Computed values

| compound | space group | system | method | remark | result |
|---|---|---|---|---|---|
| triclinic YBrClI | P-1, #2 | -1% uniaxial strain along [010] | rVV10 | - | strain energy per atom 0.463 meV/atom; uniaxial normal stress (compression negative) -0.497 GPa |
| trigonal Hf2NbS3Te3 | P3m1, #156 | -2% biaxial strain in the (0001) plane | rev-vdW-DF2 | doubtful | strain energy per atom 7.948 meV/atom |
| Ag4Ge2S4TeSe | Cm | -2% biaxial strain in the (001) plane | PBEsol | - | strain energy per atom 4.924 meV/atom; direction-averaged in-plane stress σip (positive for tension) -1.550 GPa |
| monoclinic ordered GeSe0.5Te0.5 | Cm, #8 | +3% biaxial strain in the (001) plane | SevenNet-0 (machine-learned potential) | - | strain energy per atom 5.299 meV/atom; direction-averaged in-plane stress σip (positive for tension) 0.996 GPa |